RPBE run on Ta at the Σ5 (210)[001] symmetric tilt grain boundary in fcc Cu, 1.17 solute atoms per nm² (remark: the same calculation in r2SCAN missed its lab check) finished: segregation energy at the most favorable segregation site, referenced to the lowest-energy bulk Cu site (negative means segregation is favorable) = -0.39 eV